When an isolated pair of neutral Co and Rh atoms (lowest electronic state found, spin-unrestricted) is calculated with scalar-relativistic LDA (remark: unlike r2SCAN's), the excess of α over β electrons at an interatomic distance of 1.6 Å is 2.
When adsorbed CHC(CF₃)O on Rh(111) is calculated with rev-vdW-DF2, the net Bader charge of the adsorbate is -0.66 e, the adsorbate-induced work function change, one adsorbate per 1.01 nm² is 0.30 eV and the highest harmonic wavenumber of the adsorbate is 2847 cm-1.